crystal & case & functional & remark & result \\
\hline
ZnTe (F-43m) with I on 3.12% of the Te sites (5.6×10²⁰ cm⁻³) & periodic array of neutral dopants, at the undoped r2SCAN+rVV10 lattice, no spin-orbit coupling & TASK on r²SCAN geometries & not checked against measurements & shift of the valence band edge on doping (aligned at the host's cores) -0.074 eV; spectral weight kept by the valence band edge 98 %; share of the valence band edge on I 0.9 %; shift of the conduction band edge on doping (aligned at the host's cores) -0.097 eV; spectral weight kept by the conduction band edge 96 %; share of the conduction band edge on I 1.8 % \\
GaAlAs2 (P-4m2) with Zn on 6.25% of the Ga sites (6.8×10²⁰ cm⁻³) & ordered alloy, periodic array of neutral dopants, at the undoped r2SCAN lattice, no spin-orbit coupling & LAK on r²SCAN geometries & not checked against measurements & shift of the valence band edge on doping (aligned at the host's cores) 0.091 eV; spectral weight kept by the valence band edge 97 %; share of the valence band edge on Zn 2.6 %; shift of the conduction band edge on doping (aligned at the host's cores) 0.068 eV; spectral weight kept by the conduction band edge 91 %; share of the conduction band edge on Zn 0.4 % \\
SiGe (F-43m) with V on 3.12% of the Ge sites (7.3×10²⁰ cm⁻³) & ordered alloy, periodic array of neutral dopants, at the undoped r2SCAN lattice, no spin-orbit coupling & TASK on r²SCAN geometries & not checked against measurements & shift of the valence band edge on doping (aligned at the host's cores) -0.061 eV; spectral weight kept by the valence band edge 84 %; share of the valence band edge on V 11 %; spin splitting of the valence band edge (minority minus majority) 0.226 eV \\
MgZnO2 (Pmc21) with Nb on 6.25% of the Zn sites (1.3×10²¹ cm⁻³) & ordered alloy, periodic array of neutral dopants, at the undoped r2SCAN lattice, no spin-orbit coupling & r²SCAN & not checked against measurements & shift of the valence band edge on doping (aligned at the host's cores) -0.052 eV; spectral weight kept by the valence band edge 87 %; share of the valence band edge on Nb 0.1 %; spin splitting of the valence band edge (minority minus majority) 0.004 eV; shift of the conduction band edge on doping (aligned at the host's cores) -0.024 eV; spectral weight kept by the conduction band edge 96 % \\
Sn-doped rutile GeO$_2$ (P42/mnm) with 2.08% of the Ge sites substituted (7.5×10²⁰ cm⁻³) & periodic dopants in the neutral charge state, lattice vectors of the r2SCAN-relaxed undoped host, spin-orbit effects omitted & r²SCAN & not checked against measurements & shift of the valence band edge on doping (aligned at the host's cores) -0.007 eV; spectral weight kept by the valence band edge 99 %; share of the valence band edge on Sn 0.0 %; shift of the conduction band edge on doping (aligned at the host's cores) 0.042 eV; spectral weight kept by the conduction band edge 99 %; share of the conduction band edge on Sn 1.0 % \\
In2O3 (Ia-3) with Se on 1.04% of the O sites (4.8×10²⁰ cm⁻³) & periodic array of neutral dopants, at the undoped r2SCAN lattice, no spin-orbit coupling & LAK on r²SCAN geometries & not checked against measurements & shift of the valence band edge on doping (aligned at the host's cores) -0.010 eV; spectral weight kept by the valence band edge 94 %; share of the valence band edge on Se 0.3 %; shift of the conduction band edge on doping (aligned at the host's cores) 0.047 eV; spectral weight kept by the conduction band edge 98 %; share of the conduction band edge on Se 0.6 % \\
α-Ga2O3 (R-3c) with Ta on 1.56% of the Ga sites (6.5×10²⁰ cm⁻³) & periodic array of neutral dopants, at the undoped r2SCAN lattice, site symmetry 1, no spin-orbit coupling & TASK on r²SCAN geometries & not checked against measurements; another form is close in energy, and other methods may prefer it; dopant states pin the Fermi level, so the carrier count is an estimate & shift of the valence band edge on doping (aligned at the host's cores) -0.028 eV; spectral weight kept by the valence band edge 97 %; share of the valence band edge on Ta 0.0 %; spin splitting of the valence band edge (minority minus majority) 0.001 eV; shift of the conduction band edge on doping (aligned at the host's cores) 0.008 eV; spectral weight kept by the conduction band edge 99 % \\
O-doped 2H-WSe$_2$ (P63/mmc, 6.25% of Se sites substituted, 2.0×10²¹ cm⁻³) & periodically doped bulk layered solid, neutral dopants, cell held at the pristine r2SCAN+rVV10 size and shape, no spin-orbit interaction & TASK on r²SCAN+rVV10 geometries & not checked against measurements & shift of the valence band edge on doping (aligned at the host's cores) 0.182 eV; spectral weight kept by the valence band edge 84 %; share of the valence band edge on O 7.8 %; shift of the conduction band edge on doping (aligned at the host's cores) 0.122 eV; spectral weight kept by the conduction band edge 89 %; share of the conduction band edge on O 1.2 % \\
GaSb (F-43m) with B on 3.12% of the Ga sites (5.5×10²⁰ cm⁻³) & periodic array of neutral dopants, at the undoped r2SCAN+rVV10 lattice, no spin-orbit coupling & r²SCAN & not checked against measurements & shift of the valence band edge on doping (aligned at the host's cores) -0.007 eV; spectral weight kept by the valence band edge 98 %; share of the valence band edge on B 0.5 %; shift of the conduction band edge on doping (aligned at the host's cores) -0.080 eV; spectral weight kept by the conduction band edge 98 %; share of the conduction band edge on B 3.9 % \\
GaSb (F-43m) with Si on 6.25% of the Sb sites (1.1×10²¹ cm⁻³) & periodic array of neutral dopants, at the undoped r2SCAN+rVV10 lattice, no spin-orbit coupling & HSE06 on r²SCAN geometries & not checked against measurements & shift of the valence band edge on doping (aligned at the host's cores) 0.105 eV; spectral weight kept by the valence band edge 99 %; share of the valence band edge on Si 2.6 %; shift of the conduction band edge on doping (aligned at the host's cores) 0.074 eV; spectral weight kept by the conduction band edge 99 %; share of the conduction band edge on Si 2.5 % \\
hexagonal SiC (4H, P6₃mc) containing 3.8×10²⁰ In atoms/cm³ in place of 0.781% of the C atoms & ordered neutral h-site dopants, 4 Si neighbors, undoped-host lattice (r2SCAN), site sym. 3m, w/o SOC & r²SCAN & not checked against measurements; another form is close in energy, and other methods may prefer it & shift of the valence band edge on doping (aligned at the host's cores) -0.042 eV; spectral weight kept by the valence band edge 88 %; share of the valence band edge on In 0.2 %; spin splitting of the valence band edge (minority minus majority) 0.003 eV; shift of the conduction band edge on doping (aligned at the host's cores) 0.001 eV; spectral weight kept by the conduction band edge 96 % \\
Se-substituted AlP (F-43m, P-site dopant fraction 6.25%, dopant concentration 1.5×10²¹ cm⁻³) & periodic dopants in the neutral charge state, lattice vectors of the r2SCAN-relaxed undoped host, spin-orbit effects omitted & HSE06 on r²SCAN geometries & not checked against measurements & shift of the valence band edge on doping (aligned at the host's cores) -0.114 eV; spectral weight kept by the valence band edge 98 %; share of the valence band edge on Se 2.8 %; shift of the conduction band edge on doping (aligned at the host's cores) -0.118 eV; spectral weight kept by the conduction band edge 100 %; share of the conduction band edge on Se 3.2 % \\
F-43m InAs containing 2.8×10²⁰ cm⁻³ of Pb_In defects (1.56% of In sites) & periodically repeated neutral impurity, at the pure host's r2SCAN+rVV10 lattice constants, SOC not included & r²SCAN & not checked against measurements; its carriers are neither clearly free nor bound & shift of the valence band edge on doping (aligned at the host's cores) -0.009 eV; spectral weight kept by the valence band edge 100 %; share of the valence band edge on Pb 0.3 %; shift of the conduction band edge on doping (aligned at the host's cores) -0.083 eV; spectral weight kept by the conduction band edge 92 %; share of the conduction band edge on Pb 3.1 % \\
Cl-doped 2H-MoS$_2$ (P63/mmc, 6.25% of S sites substituted, 2.3×10²¹ cm⁻³) & bulk layered crystal, periodic neutral dopants, undoped r2SCAN+rVV10 lattice, site symmetry 3m, no SOC & LAK on r²SCAN+rVV10 geometries & not checked against measurements; another form is close in energy, and other methods may prefer it; its carriers are neither clearly free nor bound & shift of the valence band edge on doping (aligned at the host's cores) -0.063 eV; spectral weight kept by the valence band edge 97 %; share of the valence band edge on Cl 0.5 %; spin splitting of the valence band edge (minority minus majority) 0.084 eV \\
cubic SiC (3C, F-43m) doped with 7.6×10²⁰ cm⁻³ Pb (1.56% of the Si sites) & periodic dopants in the neutral charge state, lattice vectors of the r2SCAN-relaxed undoped host, spin-orbit effects omitted & HSE06 on r²SCAN geometries & not checked against measurements & shift of the valence band edge on doping (aligned at the host's cores) 0.043 eV; spectral weight kept by the valence band edge 86 %; share of the valence band edge on Pb 3.7 %; shift of the conduction band edge on doping (aligned at the host's cores) 0.027 eV; spectral weight kept by the conduction band edge 98 %; share of the conduction band edge on Pb 1.5 % \\
BAs (F-43m) with Sn on 6.25% of the B sites (2.3×10²¹ cm⁻³) & periodic array of neutral dopants, at the undoped r2SCAN lattice, no spin-orbit coupling & TASK on r²SCAN geometries & not checked against measurements & shift of the valence band edge on doping (aligned at the host's cores) 0.031 eV; spectral weight kept by the valence band edge 92 %; share of the valence band edge on Sn 6.0 %; shift of the conduction band edge on doping (aligned at the host's cores) -0.225 eV; spectral weight kept by the conduction band edge 91 %; share of the conduction band edge on Sn 10 % \\
anatase-phase TiO$_2$ (space group I41/amd) with 3.12% of the Ti atoms replaced by Hf (9.1×10²⁰ cm⁻³) & periodic dopants in the neutral charge state, lattice vectors of the r2SCAN-relaxed undoped host, spin-orbit effects omitted & LAK on r²SCAN geometries & not checked against measurements & shift of the valence band edge on doping (aligned at the host's cores) -0.010 eV; spectral weight kept by the valence band edge 99 %; share of the valence band edge on Hf 0.2 %; shift of the conduction band edge on doping (aligned at the host's cores) 0.022 eV; spectral weight kept by the conduction band edge 97 %; share of the conduction band edge on Hf 0.4 % \\
Cl-substituted ZnTe (F-43m, Te-site dopant fraction 6.25%, dopant concentration 1.1×10²¹ cm⁻³) & periodically repeated neutral impurity, at the pure host's r2SCAN+rVV10 lattice constants, SOC not included & r²SCAN & not checked against measurements & shift of the valence band edge on doping (aligned at the host's cores) -0.143 eV; spectral weight kept by the valence band edge 91 %; share of the valence band edge on Cl 0.9 %; shift of the conduction band edge on doping (aligned at the host's cores) -0.398 eV; spectral weight kept by the conduction band edge 83 %; share of the conduction band edge on Cl 3.9 % \\
F-43m AlP containing 3.8×10²⁰ cm⁻³ of C_Al defects (1.56% of Al sites) & periodic dopants in the neutral charge state, lattice vectors of the r2SCAN-relaxed undoped host, spin-orbit effects omitted & r²SCAN & not checked against measurements & shift of the valence band edge on doping (aligned at the host's cores) 0.017 eV; spectral weight kept by the valence band edge 98 %; share of the valence band edge on C 0.2 %; spin splitting of the valence band edge (minority minus majority) 0.006 eV; shift of the conduction band edge on doping (aligned at the host's cores) -0.001 eV; spectral weight kept by the conduction band edge 96 % \\
Ge (Fd-3m) with Se on 0.781% of the Ge sites (3.4×10²⁰ cm⁻³) & periodic array of neutral dopants, at the undoped r2SCAN lattice, no spin-orbit coupling, conduction band edge taken at L & TASK on r²SCAN geometries & not checked against measurements; its carriers are neither clearly free nor bound & shift of the valence band edge on doping (aligned at the host's cores) -0.055 eV; spectral weight kept by the valence band edge 98 %; share of the valence band edge on Se 0.9 %; shift of the conduction band edge on doping (aligned at the host's cores) -0.086 eV; spectral weight kept by the conduction band edge 89 %; share of the conduction band edge on Se 1.3 % \\
HfS2 (P-3m1) with N on 2.08% of the S sites (6.2×10²⁰ cm⁻³) & bulk layered crystal, periodic array of neutral dopants, at the undoped r2SCAN+rVV10 lattice, no spin-orbit coupling & TASK on r²SCAN+rVV10 geometries & not checked against measurements & shift of the valence band edge on doping (aligned at the host's cores) 0.011 eV; spectral weight kept by the valence band edge 96 %; share of the valence band edge on N 0.3 %; shift of the conduction band edge on doping (aligned at the host's cores) 0.105 eV; spectral weight kept by the conduction band edge 95 %; share of the conduction band edge on N 0.3 % \\
heavily cadmium-doped InAlP$_2$ (P-4m2) with 12.5% aluminum-site substitution (1.4×10²¹ cm⁻³) & ordered alloy, periodically repeated neutral dopants, lattice constants fixed at the undoped r2SCAN values, no SOC & HSE06 on r²SCAN geometries & not checked against measurements & shift of the valence band edge on doping (aligned at the host's cores) 0.108 eV; spectral weight kept by the valence band edge 92 %; share of the valence band edge on Cd 2.9 %; shift of the conduction band edge on doping (aligned at the host's cores) 0.094 eV; spectral weight kept by the conduction band edge 96 %; share of the conduction band edge on Cd 2.2 % \\
Si (Fd-3m) doped with 0.781 at.% substitutional Be (3.9×10²⁰ cm⁻³) & periodic dopants in the neutral charge state, lattice vectors of the r2SCAN-relaxed undoped host, spin-orbit effects omitted & r²SCAN & not checked against measurements & shift of the valence band edge on doping (aligned at the host's cores) 0.144 eV; spectral weight kept by the valence band edge 87 %; share of the valence band edge on Be 4.5 %; shift of the conduction band edge on doping (aligned at the host's cores) 0.049 eV; spectral weight kept by the conduction band edge 99 %; share of the conduction band edge on Be 0.2 % \\
hexagonal ZnO (P63mc) with V substituting for 6.25% of the Zn atoms (2.6×10²¹ cm⁻³) & periodic dopants in the neutral charge state, lattice vectors of the r2SCAN-relaxed undoped host, spin-orbit effects omitted & LAK on r²SCAN geometries & not checked against measurements & shift of the valence band edge on doping (aligned at the host's cores) -0.030 eV; spectral weight kept by the valence band edge 73 %; share of the valence band edge on V 0.2 %; spin splitting of the valence band edge (minority minus majority) 0.004 eV; shift of the conduction band edge on doping (aligned at the host's cores) 0.016 eV; spectral weight kept by the conduction band edge 98 % \\